bond scission of adsorbed CH2CHCCHCHCHC that gives CHCHCCHCHCHC* and H* on rhodium (111) by rev-vdW-DF2 (remark: not checked against measurements) → ΔE_rxn (species adsorbed separately) -0.12 eV
reaction of adsorbed acac with adsorbed O to give adsorbed CH3C(O)CC(CH3)O and OH on Ir(211), acac: acetylacetonate by RPBE//rev-vdW-DF2 (remark: not checked against measurements) → ΔE_rxn (species adsorbed separately) -0.20 eV
reaction H2* → 2 H* on Ru(0001) precovered with 1.3 cymene per nm², 1.59 nm² cell, cymene: p-cymene by r2SCAN+rVV10//rev-vdW-DF2 (remark: not checked against measurements; an adsorbed state may be short-lived) → ΔE_rxn (species adsorbed separately) -0.88 eV
H-covered Si(110), reaction SiHSiH3(g) + H* → SiH2(SiH3)* (insertion in a surface bond) at a surface Si atom, 1.25 nm² simulation cell by HSE06-D3(BJ)//r2SCAN+rVV10 (remark: not checked against measurements; a structure isn't fully relaxed) → reaction energy relative to the separated reactants -3.04 eV
bond scission of adsorbed CH2NH that gives CH2N* and H* on molybdenum (111) by r2SCAN+rVV10//rev-vdW-DF2 (remark: not checked against measurements) → ΔE_rxn (species adsorbed separately) -0.35 eV
amorphous SiO2 with 4.1 OH/nm², reaction [C4H10O2Si]H* + MoO2Cl2 → [C4H10O2Si]MoO2Cl* + HCl at a full inhibitor layer of butyltrihydroxysilane (bound by Si(nBu)(OH)3 + H* → SiC4H11O2* + H2O; 2.8 per nm²), less one molecule per cell,, 1.45 nm² periodic slab model by ωB97M-V//r2SCAN+rVV10 (remark: not checked against measurements; one patch of a glass that a learned potential made; the slab has a lower form) → ΔE_rxn (separated reactants → adsorbed products) -0.74 eV
reaction Ti(N(CH3)2)2Cl2* + Al* → Ti(N(CH3)2)2Cl* + AlCl* on Al-terminated Al3Ti(110) by RPBE//rev-vdW-DF2 (remark: this method puts whole depositions too far uphill) → ΔE_rxn (species adsorbed separately) -0.48 eV
reaction CH3N(CH3)CHCN(CH3)CH3* + O* → CH3N(CH2)CHCN(CH3)CH3* + OH* on the Co(0001) surface by rev-vdW-DF2 (remark: not checked against measurements) → ΔE_rxn (species adsorbed separately) 0.17 eV
chain-C6(ad) → 2 CCC(ad) on the Si termination of NbSi2(10-12), chain-C6: a chain of bare carbon atoms by rev-vdW-DF2 (remark: not checked against measurements; the surface itself rearranges) → ΔE_rxn (species adsorbed separately) -0.38 eV
decomposition of chemisorbed or physisorbed CNH to surface-bound CN and H on Al/Ir-terminated IrAl(110) by optB88-vdW//rev-vdW-DF2 (remark: not checked against measurements) → ΔE_rxn (species adsorbed separately) 0.01 eV
clean Si(001)-2x1, Sb top layer, reaction In (adatom) + Sb (top layer) → In (top layer) + Sb (adatom) (an adatom's exchange into the top layer), 2.36 nm² simulation cell by RPBE//r2SCAN+rVV10 (remark: not checked against measurements; its electronic state is in doubt) → reaction energy (ΔE_rxn) 1.19 eV, ΔE to the best-site product found 0.75 eV
SiH2N(CH3)2(ads) → N(CH3)2(ads) + SiH2(ads) on NiSi2(111) with Si termination by rev-vdW-DF2 (remark: not checked against measurements) → ΔE_rxn (species adsorbed separately) 0.02 eV
reaction Ti(CH3CH(CH3)O)4* → Ti(CH3CH(CH3)O)3* + CH3CH(CH3)O* on Si-terminated C49-TiSi2(021) (axes a < c < b) by r2SCAN+rVV10//rev-vdW-DF2 (remark: this method puts whole depositions too far uphill) → ΔE_rxn (species adsorbed separately) -0.82 eV
bare W(110), reaction MoOF4 → MoF4* + O*, 1.13 nm² cell by rev-vdW-DF2//r2SCAN+rVV10 (remark: not checked against measurements; a structure isn't fully relaxed) → ΔE_rxn (separated reactants → adsorbed products) -4.41 eV
the reaction cyclo[CCCCHCHCH]* → CCHCHCHCC* on Si-terminated tetragonal WSi2(112) by optB88-vdW//rev-vdW-DF2 (remark: not checked against measurements) → ΔE_rxn (species adsorbed separately) 0.90 eV
splitting of surface-bound Ta(CH3)2(NH3)Cl2 into surface-bound Ta(CH3)(NH3)Cl2 and CH3 on the nitrogen-terminated (10-11) face of the epsilon phase of TaN by rev-vdW-DF2 (remark: this method puts whole depositions too far uphill) → ΔE_rxn (species adsorbed separately) -0.72 eV
the reaction SiF* → F* + Si* on Ni-terminated δ-Ni2Si(100) (axes b < a < c) by RPBE//rev-vdW-DF2 (remark: not checked against measurements; the surface itself rearranges) → ΔE_rxn (species adsorbed separately) 0.59 eV
surface reaction HCl* + O* → OH* + Cl* on the Al-terminated RuAl(100) surface by RPBE//rev-vdW-DF2 (remark: not checked against measurements) → ΔE_rxn (species adsorbed separately) -1.90 eV
amorphous Si3N4 with 4.3 NH2 and 4.3 NH per nm², carrying the product of Ru(tmm)(CO)3 → Ru(tmm)(CO)2* + CO, reaction Ru(tmm)(CO)2* + H2 → Ru(tmm)(CO)(H2)* + CO, 1.16 nm² periodic slab model by r2SCAN+rVV10 (remark: not checked against measurements; its edge-sharing tetrahedra may be unusually reactive; one patch of a glass that a learned potential made; the slab has a lower form) → ΔE_rxn (separated reactants → adsorbed products) 1.21 eV, reaction energy from the separated reactants to the separated products 1.41 eV, reaction energy for desorption of the gaseous product 0.20 eV
reaction Ni(acac)* → Ni* + acac* on Al/Ni-terminated NiAl(110), acac: acetylacetonate by rev-vdW-DF2 (remark: this method puts whole depositions too far uphill) → ΔE_rxn (species adsorbed separately) 0.27 eV
SiH3SiH2SiH2(ads) → SiH2SiH2(ads) + SiH3(ads) on CoSi2(111) with Si termination by rev-vdW-DF2 (remark: not checked against measurements; a pose with a barely broken bond is lower; a bond is so stretched that an adsorbate may be little more than its pieces) → ΔE_rxn (species adsorbed separately) -1.35 eV
clean TiN(100) surface, reaction WF6 → WF6* (between the inhibitors) at a full inhibitor layer of butanethiol (bound by BuSH → C4H9S* + ½ H2; 5.6 per nm²), less one molecule per cell,, 1.78 nm² periodic slab model by r2SCAN+rVV10 (remark: not checked against measurements; the inhibitors move aside, over an unknown barrier; the reference layer relaxed to a lower form) → ΔE_rxn (separated reactants → adsorbed products) -1.97 eV
bare Cu(111) surface, reaction Hf(OtBu)4 → Hf(OtBu)3* + OtBu* (Hf(OtBu)4 = tetrakis(tert-butoxo)hafnium) at a full inhibitor layer of acetylacetone (enol) (bound by Hacac → C5H7O2* + ½ H2; 2.7 per nm²), 1.48 nm² periodic slab model by optB88-vdW//r2SCAN+rVV10 (remark: not checked against measurements; the inhibitors move aside, over an unknown barrier) → ΔE_rxn (separated reactants → adsorbed products) -0.45 eV
AlN(10-10), with one NH2 on each top Al and one H on each top N, reaction N-AlMe2* + H → N-AlMe(CH2)* + H2 (hydrogen abstraction by a radical; following N-H* + AlMe3 → N-AlMe2* + CH4; the grafted Al is bonded to one N and one NH2 of the surface), 0.93 nm² cell by HSE06-D3(BJ)//r2SCAN+rVV10 (remark: not checked against measurements) → reaction energy from separated reactants to separated products -0.18 eV, ΔE (separated reactants → adsorbed products, before desorption) -0.23 eV, ΔE for desorption of the volatile product 0.06 eV